With r²SCAN, we obtain for alpha-hexaboron monoxide (-3% strain applied along the [0001] axis) a m_e* of 0.33 m₀. Calculations on AuBiNF [P3m1] with optB88-vdW yield a m_e* of 0.44 m₀.